DFT results

r2SCAN+rVV10 run on orthorhombic In1 Te3 Y1 Zn1 (#63) finished: total magnetic moment per atom = 0.00 μB per atom